Simulation summary

Calculations on the twin boundary in TaN (WC-type, twin plane (22-43)) with r²SCAN yield a min. N-N interatomic distance, d_min of 2.71 Å, a minimum N–Ta separation of 2.03 Å and a min. Ta-Ta interatomic distance, d_min of 2.67 Å.